Calculated properties

Crystal, Space group, Theory, Result
SrIrPdSi2, I-4m2, r2SCAN, computed electronic band gap 0.00 eV
Sc6PS4, Cmcm, r2SCAN, D(E_F) 0.53 per eV per atom
tetragonal LaZrIn₆ intermetallic, #123, r2SCAN, mean atoms-in-molecules (AIM) basin volume for La 23.1 Å3; mean atoms-in-molecules (AIM) basin volume for Zr 18.6 Å3; mean atoms-in-molecules (AIM) basin volume for In 25.9 Å3
CuAu, C2/m, r2SCAN, Cu 3d partial density of states at the Fermi level per eV per Cu atom 0.093; Au 5d partial density of states at the Fermi level per eV per Au atom 0.068
rhombohedral zinc cobalt oxide (Zn₅Co₁₉O₃₂), #160, r²SCAN+U, atomic volume 9.4 Å³/atom
cubic TaCoIrAl intermetallic, #216, r2SCAN, site-resolved magnetic moment (Ta) 0.09 μ_B; site-resolved magnetic moment (Co) 1.71 μ_B; site-resolved magnetic moment (Ir) 0.23 μ_B
hexagonal Ta₄AuC₂S, #187, r2SCAN, colour parameter L* 79; redness (a*) 1; b* coordinate in CIELAB colour space 7; metric chroma C*_ab 7
PrB2O4Cl, P-1, r2SCAN, C11 241 GPa; C12 69.2 GPa; C13 24.3 GPa; C22 196 GPa; C23 34.0 GPa; C33 112 GPa